When the neutral V_Sb defect (site 1 of 2) in ordered InAs₀.₅Sb₀.₅ in P1, no. 1 (32-atom cell, from the pure elements) is calculated with PBEsol, the defect formation energy is 2.24 eV.
When the Ta_Zr defect in ZrNbCo₄ in F4̄3m, no. 216 (1 in 4) is calculated with r2SCAN, the substitution energy is 0.02 eV.
When the neutral Cᵢ defect in HfTa₄VC₄ in P2/m, no. 10 (30-atom cell) is calculated with optB88-vdW, the density of states within about 0.4 eV of the Fermi level is 0.396 states/eV per atom.
When the neutral Se_Co defect in a sheet of CoPtSe₄ (36-atom cell) is calculated with HSE06, the density of states within about 0.4 eV of the Fermi level is 0.289 states/eV per atom.
When Zn₄AuP₇ in P1, no. 1 (far pair) is calculated with BEEF-vdW (remark: doubtful: it includes the strain energy of another functional's geometry), the interaction energy of the pair (negative for attraction) is -0.022 eV.
We ran r2SCAN on the (110) surface of TaRuAu in I4mm (11.7 Å film) and found that its mean distance to the nearest neighbour is 2.600 Å, its distance between the film's outermost nuclei is 9.680 Å and its shortest distance between two atoms is 2.461 Å.
We ran PBEsol on Y2PTe in R-3m and found that its energy of formation is -1.64 eV per atom.
When a PtCuAl(112̄0) slab in P3̄m1, no. 164 (8.5 Å film) is calculated with rev-vdW-DF2, the calculated band gap is 0.00 eV.
We ran TM on a Hf₄TiN₄(001) slab in I4/m, no. 87 (9.0 Å film) (remark: doubtful: it includes the strain energy of another functional's geometry) and found that its surface energy is 1.89 J/m².
When the neutral V_C defect (site 2 of 2) in Zr₄Nb₂C₃N₃ in C2/m, no. 12 (36-atom cell) is calculated with r2SCAN, the density of states within about 0.4 eV of the Fermi level is 0.288 states/eV per atom.
We ran r2SCAN+SOC on Nb₅Mo₄Al in P4/mmm, no. 123 (remark: doubtful: it includes the strain energy of another functional's geometry) and found that its energy of formation is -0.16 eV per atom.
When a CaMg₅La₂(100) slab in I4/mmm, no. 139 (12.4 Å film) is calculated with r2SCAN, the density of states within about 0.2 eV of the Fermi level is 0.896 states/eV per atom.
When B₁₀N₈AsP in C222, no. 21 is calculated with HSE06, the density is 3.889 g/cm³, the mean distance to the nearest neighbour is 1.629 Å, the lattice constant a is 3.809 Å, the lattice constant b is 19.19 Å, the lattice constant c is 3.809 Å and the mean distance from P to its 4 nearest neighbours is 1.860 Å.
We ran PBEsol on the neutral Sc_Al defect in ScFe₂Al₄ in I4/mmm, no. 139 (28-atom cell, from the pure elements) and found that its defect formation energy is 1.03 eV.
When an Ag₅Al₄(100) slab in I4/mmm, no. 139 (8.7 Å film) is calculated with PBEsol, the density of states within about 0.2 eV of the Fermi level is 0.338 states/eV per atom.
We ran WC on Ca₃Mg₈La in R3m, no. 160 and found that its density of states within about 0.4 eV of the Fermi level is 0.752 states/eV per atom.